Formula & Space group & Case & measured & Theory & Result \\
\hline
Al1 Cu2 O4 Sc1 & C2/m, No. 12 & (111) surface plane & - & r2SCAN & ionisation energy IE at the slab's level of DFT 4.60 eV; E$_{vac}$ − E$_{CBM}$ with the slab's XC functional 2.32 eV \\
Pt3P2 & P6/mmm & (11-20) surface & - & r2SCAN & surface energy per unit area 0.07 J/m2 \\
Mg4HgCl10 & R-3m & - & - & r2SCAN+rVV10 & volume 22.8 Å³/atom \\
As1 Ca5 Pt2 & I4/mcm, No. 140 & - & - & r2SCAN & volume 25.9 Å³/atom \\
phosphorus oxynitride (PON) & I2$_1$2$_1$2$_1$, No. 24 & - & - & an optimally tuned hybrid (PBE-based) & computed energy difference ΔE$_g$ between the smallest direct and fundamental band gaps using the optimally tuned (OT) hybrid 0.53 eV; tuned SR EXX fraction 32.0 %; WF spread Ω for the orbital used to tune the hybrid 1.69 Å² \\
La5 Sn3 & I4/mcm, No. 140 & - & - & PBE & magnetization M 0.00 μB/atom \\
Ge2 Ir1 La1 & Cmcm, No. 63 & - & - & r2SCAN & computed band gap 0.00 eV \\
In1 Ir2 Th2 & P4/mbm, No. 127 & (201) surface plane & - & r2SCAN & non-dissociative CH$_4$ adsorption energy with the r2SCAN functional -0.19 eV; r2SCAN final-state (FS) energy of CH$_4$ split into neighbouring adsorbates 0.31 eV \\
Cl2 I1 Zr3 & C2/m, No. 12 & - & - & optB86b-vdW & mass per unit volume 5.19 g/cm3; energy relative to the most stable decomposition products 10 meV atom⁻¹; N(E$_F$) 0.21 per eV per atom \\
beta-MnO2 & P42/mnm & - & band gap = 0.25 eV (pyrolusite) & r2SCAN+U & computed minimum vertical gap between the valence and conduction bands 0.72 eV \\
SiO2: α-quartz with 3 O added, in charge state −2, structure 6f1fa6 & - & - & - & our DFT code (PBEsol) & energy difference ΔE with respect to the starting configuration 0.51 eV \\
LiScBi & P63/mmc & - & - & PBE & volume 21.4 Å³/atom \\
Co1 Fe2 Ni1 & P4/mmm, No. 123 & - & - & r2SCAN & volume 11.4 Å³/atom \\
Rh2(fumarate)(fumarate)(tetrazine) & - & - & - & r2SCAN-D4 & binding energy E$_b$ of adsorbed CF$_4$ 23.7 kJ mol⁻¹; binding energy E$_b$ of adsorbed NF$_3$ 21.3 kJ mol⁻¹; D$_i$ 6.94 Å; maximum free sphere diameter D$_f$ 5.3 Å \\
(CH3)2AsH on a Si–Ge dimer of Si(100) at +2% strain & - & - & - & PySCF (PBE-D3) & binding energy for nondissociative adsorption 1.32 eV; activation barrier for H transfer 0.478 eV; binding energy for dissociative adsorption 2.37 eV; energy released by dissociation (−ΔE$_{diss}$) 1.05 eV \\
C in Al12Ga24N36 & - & - & - & HSE06 configuration-coordinate curves (equal parabolas), with PBE+U band edges corrected to HSE06 & capture barrier for holes 0.339 eV \\